First-principles data

Calculations on a neutral C atom interacting with a neutral N atom in vacuum (lowest potential curve found, separated-atom asymptote set to zero) with scalar-relativistic LDA (remark: not checked against measurements) yield an interaction energy (0.6 Å apart) of 65.43 eV, an interaction energy (0.7 Å apart) of 28.26 eV, an interaction energy (0.8 Å apart) of 8.188 eV, an interaction energy (0.9 Å apart) of -2.315 eV and an interaction energy (1 Å apart) of -7.325 eV.
With DD-PBE0 on HSE06 geometries, we obtain for an As-for-Si substitution paired with a F-for-O substitution (As_Si–F_O) in quartz (SiO2) [P3221, trigonal] (charge -1, spin 1/2, about C1 symmetry, nucleus: O with 1 Si at 1.58 Å and 1 As at 2.04 Å, 2.04 Å from the atom with the most spin) (remark: this charge is never the stable one; the sign means little, as η is near 1) a quadrupole coupling eQVzz/h of ¹⁷O of 2.94 MHz.
With transition-state theory on rev-vdW-DF2//r2SCAN+rVV10, we obtain for the reaction [C4H9S]* + Hf(NMe2)4 → NMe2* + [C4H9S]Hf(NMe2)3 (Hf(NMe2)4 = tetrakis(dimethylamido)hafnium) at a full inhibitor layer of butanethiol (bound by BuSH + OH* → C4H9S* + H2O; 5.2 per nm²) on amorphous InGaZnO4 surface with an OH density of 6.9 nm⁻² (surface cell area 1.16 nm², p = 10 Pa) (remark: not checked against measurements; a higher saddle may lie on the way; from a constrained structure, not a true saddle; one patch of a glass that a learned potential made; the slab has a lower form; with estimated vibrations) a Arrhenius activation energy of the reaction from the adsorbed state (250 °C) of 2.50 eV, a log10 of the rate constant of the reaction from the adsorbed state in s⁻¹ (250 °C) of -14.5, a log10 of the reverse rate constant in s⁻¹ (250 °C) of -1.9 and a log10 of the reaction probability per collision (250 °C) of -28.3.
With r²SCAN, we obtain for an O atom (bonded to 2 In, 1 Ga and 1 Zn; 3.93 Å from the defect) at interstitial H (charge +1; as a hydroxyl; nearest metals Ga at 2.5 Å, Ga at 2.5 Å, In at 2.6 Å, Ga at 2.7 Å and In at 3.1 Å) in non-crystalline In–Ga–Zn oxide with [In]:[Ga]:[Zn] = 2:2:1 (remark: not checked against measurements; a learned potential made the glass; without the cell's charged background, about 0.2 eV higher per unit of positive charge; with the core hole its sign may differ) an initial-state O 1s binding-energy shift (relative to its element's mean in the defect-free film) of 0.71 eV and an initial-state O 1s binding-energy shift (relative to the same atom without the defect) of -0.10 eV.
Calculations on the elementary step Al(C2H5)2* + ScI3* → Al(C2H5)2I* + ScI2* on Al/Sc-terminated Al3Sc(111) with harmonic transition-state theory on optB88-vdW//rev-vdW-DF2 (remark: the same calculation in rev-vdW-DF2 missed its lab check on barriers; an adsorbate has partly split; a lower path, on which other bonds change too, may exist) yield a log10 of the backward rate constant in s⁻¹ (300 °C, per site at unit coverages) of 8.0.
With RPBE//r2SCAN+rVV10, we obtain for the removal of one surface atom as PtBr2(g) on initially bare Pt(111), after adsorbing 7.5 Br per nm² (0.80 nm² cell) (remark: not checked against measurements; a rebuilt layer, which a real surface needn't reach; an upper bound) a removal energy (at the easiest site found, with any ligands taken from the surface) of 1.72 eV.
With B2GP-PLYP-D3(BJ)//ωB97X-D3(BJ), we obtain for the dissociation of an isolated GaHI molecule into GaH and I⁻ upon capture of a free electron (remark: not checked against measurements) a thermochemical threshold energy at 0 K of -1.13 eV.
With HSE06 on r2SCAN+rVV10 geometries, we obtain for wz-Al0.75Sc0.25N with Zr and compensating vacancies on 12.5% and 4.17% of the cation lattice sites, respectively (cell relaxed to zero stress, single Al28Sc12Zr6N48 SQS, lowest-energy polarization inversion path found with no imposed uniformity, 48 f.u.) (remark: not checked against measurements) a switching barrier of 37.3 meV per formula unit.
With HSE06-D3(BJ)//r2SCAN+rVV10 with a ωB97M-V cluster correction, we obtain for the reaction SbCl3(g) → SbCl2* + Cl* (dissociative adsorption) at the two atoms of one dimer (bare Si and bare Si) on otherwise H-saturated Si(001)(2×1) (2.36 nm² slab cell) (remark: not checked against measurements) an adsorption energy before reaction (negative if bound) of -0.73 eV and a reaction energy (from the separated reactants to the product) of -3.15 eV.
With r²SCAN, we obtain for a Cr-for-Al substitution (Cr_Al) in CuAu-ordered Ga0.5Al0.5As (ordered alloy) a local moment on the Cr atom (charge -1, in its PAW sphere) of 3.27 μB and a local moment on the Cr atom (charge -2, in its PAW sphere) of 3.51 μB.
Calculations on an additional NH on Mo(110) already covered with 12.5 NH/nm² (simulation cell of 1.12 nm² in the surface plane) with rev-vdW-DF2 (remark: the layer rearranges into a higher form than its reference, and a lower one may exist) yield a shortest bond from adsorbate N to surface Mo of 2.12 Å and a N-H bond length within the adsorbate of 1.03 Å.
With scalar-relativistic LDA, we obtain for a neutral Ca atom interacting with a neutral W atom in vacuum (lowest potential curve found, separated-atom asymptote set to zero) (remark: not checked against measurements) an interaction energy (0.7 Å apart) of 615.4 eV, an interaction energy (0.8 Å apart) of 364.4 eV and an interaction energy (0.9 Å apart) of 220.7 eV.